Simulation summary

- P3 Sc4 Te1 (P6_3/mmc, no. 194): r2SCAN+rVV10 mass density 4.14 g/cm3, formation energy ΔEcp relative to the most competing phases 1 meV per atom, E_coh 5.43 eV/atom, electronic density of states at the Fermi level N(EF) 0.19 per eV per atom